Computed values

O1 Sn1 [I4/m]; r2SCAN+rVV10; m_n* parallel to the (001) plane 3.8 m0; electron m* (∥ c) 0.31 m0
Er2 Se4 Sr1 [Pnma]; r2SCAN+rVV10; electron m* (∥ b) 0.26 m0; electron m* (∥ c) 0.65 m0; electron effective mass along the a axis 1.0 m0
C₁₆H₁₀Cu₃N₇S₃ [P1]; r2SCAN+rVV10; electron effective mass along a direction 5° from [100] 9.3 m0; effective electron mass at 13° to the c direction 15 m0; effective electron mass at 14° to the b* axis 26 m0
O8 P2 Pb1 V1 [C2/m]; r2SCAN+U; electron effective mass along the a axis 3.1 m0; electron m* (∥ b) 6.9 m0
Fe2 O5 Sr2 [Fmmm]; r2SCAN+U; electron m* (∥ c) 1.5 m0; electron effective mass along the a axis 2.4 m0; electron m* (∥ b) 3.5 m0
RaMn2Sb2 [I4/mmm]; r2SCAN+rVV10; m_n* parallel to the (001) plane 0.40 m0; electron m* (∥ c) 0.58 m0
C₁₀H₁₀CdCl₄N₂ [C2/c]; r2SCAN+rVV10; effective electron mass at 19° to the c direction 7.8 m0; m_e* (19° from a*) 20 m0; electron m* (∥ b) 22 m0
Cl4 Co1 Ni1 [P2/m]; r2SCAN+U+rVV10; electron effective mass along the a axis 6.3 m0; electron m* (∥ b) 8.8 m0
Br6 Cd2 Pb1 [C2/m]; r2SCAN+rVV10; electron m* (∥ b) 0.39 m0; effective electron mass at 4° to the c direction 0.55 m0; m_e* (4° from a*) 0.82 m0
Fe1 O9 P3 Tl1 [P1]; r2SCAN+U; effective mass of electrons in the [110] direction 6.7 m0; electron effective mass perpendicular to the ab plane 11 m0
Ba3 Mg1 O9 Pu2 [P-3m1]; r2SCAN; m_n* parallel to the (001) plane 20 m0
Ag1 Cd2 O8 P2 [P-1]; r2SCAN; electron effective mass along the a axis 5.4 m0
Au1 Ga1 O2 [P6₃/mmc]; r2SCAN; m_n* parallel to the (001) plane 0.52 m0; electron m* (∥ c) 0.28 m0
Zn₂SiO₄ phase III; r2SCAN; electron m* (∥ b) 0.37 m0; electron m* (∥ c) 0.38 m0; electron effective mass along the a axis 0.40 m0
In1 Ir1 O6 Ti1 [P4₂nm]; r2SCAN; m_n* parallel to the (001) plane 2.2 m0; electron m* (∥ c) 3.2 m0
Ag5 Cl2 P1 Se4 [Amm2]; r2SCAN; electron m* (∥ b) 0.17 m0; electron effective mass along the a axis 0.25 m0; electron m* (∥ c) 0.26 m0